Simulation summary

* Ru (P63/mmc), Cd on Ru's site at the top of the slip by 1/3[1-100] on (0001): RPBE on r²SCAN geometries (remark: not checked against measurements; the reference site may not be converged) segregation energy at the site closest to the fault plane (negative = bound) -0.815 eV
* copper (Cu) (Fm$\bar{3}$m), Al substituting for Cu at the unstable stacking fault for 1/2[1$\bar{1}$0] slip on (110): DFT (r2SCAN) (remark: not checked against measurements) segregation energy at the site closest to the fault plane (negative = bound) 0.022 eV, minimum segregation energy among sites near the fault, negative if attractive -0.090 eV
* substitutional C at the Co site 0.1 Å below the Co/Si-terminated CoSi(100) surface, C relaxes off the site: r²SCAN+rVV10 on rescaled rev-vdW-DF2 geometries (remark: the same calculation in rev-vdW-DF2 missed its lab check on pure metals; the slab may have a lower magnetic state; reference state: run without spin, though it may be magnetic) energy of the impurity at this site relative to the same kind of site 4.3 Å deep (negative means more stable here) -2.24 eV
* silicon (Si) (P6$_{3}$/mmc), Sb substituting for Si at the I3-type (T2) stacking fault on the (0001) plane, charge +1: PBEsol on rescaled r²SCAN geometries (VASP) (remark: not checked against measurements) segregation energy at the site closest to the fault plane (negative = bound) -0.008 eV